Simulation summary

## CdCl (space group C2/m)
r2SCAN+rVV10 results
mean atomic volume: 25.5 Å³ per atom

## ZnZr3 (space group P4/mmm), no spin
r2SCAN results
mean atomic volume: 21.0 Å³ per atom

## CaAuH (space group P63/mmc)
r2SCAN results
mean atomic volume: 18.8 Å³ per atom

## Al3Mn8B6 (space group Cmmm)
r2SCAN results
mean atomic volume: 10.1 Å³ per atom